DFT results

DD-r²SCAN predicts that the point defect Mn_Ti in antiferrodistortive TiSrO3 (net spin 3 μB at charge 0 and 4 μB at charge -1) (remark: depends on the cell's size; may include a distortion of the host itself) has a mass-weighted displacement ΔQ between charge states 0 and -1 of 2.78 amu^½ Å and a peak atomic displacement for the 0/-1 charge-state pair of 0.21 Å.

HSE gives indium on the silicon site near the interface of a-SiO2 on a-InGaZnO4 (2.1 Å into the amorphous SiO2 from interface 2, at a site bonded to 4 O) (remark: one site in one model; a metastable level; includes a wider rearrangement of the stack; involves a charge at which the stack's own anions bond to each other; not converged with the cell's size; this method missed its lab check; includes rebonding) a mass-weighted displacement ΔQ between charge states +1 and 0 of 9.6 amu^½ Å.

r²SCAN predicts that the Ga_Al–V_N center in wurtzite AlN (net spin 0 μB at charge +3 and 1 μB at charge +2) has a mass-weighted displacement ΔQ between charge states +3 and +2 of 2.91 amu^½ Å and a peak atomic displacement for the +3/+2 charge-state pair of 0.25 Å.

HSE gives interstitial O near the a-HfO2/a-In2O3 interface (6.9 Å into the amorphous In2O3 from interface 1, bonded to 2 O at charge +2, bonded to 4 In at charge -2) (remark: one site in one model; the glass itself may hold the carrier; its depth differs with its charge; this method missed its lab check; includes rebonding) a mass-weighted displacement ΔQ between charge states 0 and -2 of 26.1 amu^½ Å.

DD-r²SCAN gives Tc on Si's site in alpha-quartz SiO2 (P3221) (net spin 3 μB at charge -2 and 4 μB at charge -3, in a metastable form at charge -2) (remark: an unsure charge correction) a mass-weighted displacement ΔQ between charge states -2 and -3 of 4.19 amu^½ Å and a peak atomic displacement for the -2/-3 charge-state pair of 0.42 Å.

HISS gives the P_C–Sc_Si center in 4H-SiC (on the quasi-cubic site of C and the quasi-cubic site of Si, net spin 1 μB at charge +1 and 0 μB at charge 0) a mass-weighted displacement ΔQ between charge states +1 and 0 of 0.98 amu^½ Å and a peak atomic displacement for the +1/0 charge-state pair of 0.11 Å.

DD-r²SCAN predicts that the point defect Ta_i in wurtzite GaN (net spin 0 μB at charge +5 and 1 μB at charge +4) (remark: the same atoms are lower as another defect; an unsure charge correction) has a mass-weighted displacement ΔQ between charge states +5 and +4 of 2.74 amu^½ Å and a peak atomic displacement for the +5/+4 charge-state pair of 0.16 Å.

HSE gives substitutional C on the Si site near the Al2O3/4H-SiC(0001) interface (1.0 Å into the 4H-SiC from interface 1, the Si face, (0001), of 4H-SiC against Al2O3, at a site bonded to 3 C + 1 O) (remark: one site in one model; one charge is only metastable; includes a wider rearrangement of the stack; this method missed its lab check; includes rebonding) a mass-weighted displacement ΔQ between charge states +2 and 0 of 13.8 amu^½ Å.